Calculated properties

At the transition-state theory on HSE06-D3(BJ)//r²SCAN+rVV10 level, the reaction O-H* + HfCpCl3 → O-HfCl3* + CpH (HfCpCl3 = trichloro(cyclopentadienyl)hafnium) on amorphous SiO2 with 4.1 OH per nm² (1.45 nm² cell, gas at 10 Pa) (remark: r2SCAN+rVV10 missed its lab check on sticking probabilities; one patch of a glass that a learned potential made; the adsorbed and transition states count from slightly different forms of the surface; the reference surface relaxed to a lower form; the slab has a lower form; with estimated vibrations) shows a log10 of the rate constant from the adsorbed state in s⁻¹ at 250 °C of 2.0.
According to transition-state theory on HSE06-D3(BJ)//r²SCAN+rVV10, the reaction RuO4 → RuO4* (in which the surface's N-Si bond parts) on F/NH-terminated amorphous Si3N4 (4.3 F nm⁻², 4.3 NH nm⁻²) (1.16 nm² periodic slab, gas held at 10 Pa) (remark: r2SCAN+rVV10 missed its lab check on sticking probabilities; its edge-sharing tetrahedra may be unusually reactive; its electronic state is in doubt; one patch of a glass that a learned potential made; the slab has a lower form; with estimated vibrations) has a log10 of the rate constant from the adsorbed state in s⁻¹ at 250 °C of -3.1.